First-principles data

crystal & space group & functional & remark & highest-frequency Γ mode without LO–TO splitting [cm⁻¹] \\
\hline
Ag1 Ir7 & P4/mmm, #123 & GFN1-xTB (tight binding) & without LO-TO splitting & 163 \\
F1 Na2 Sb1 Sr1 & P4/mmm, #123 & GGA-PBEsol & without LO-TO splitting & 220 \\